Computed values

We ran PBEsol on AlGaNa2SSe3 [P1] and found that its calculated E_g is 2.33 eV.

When AgCo2S4 [Fd-3m] (5 GPa) is calculated with PET-OMAD-S (machine-learned potential), the average volume per atom is 15.2 A^3/atom.

When HfSi2W2Zr [Amm2] is calculated with PBEsol, the enthalpy of formation is -0.17 eV per atom.

We ran r²SCAN on CdLa3O [Pm-3m] and found that its calculated E_g is 0.00 eV.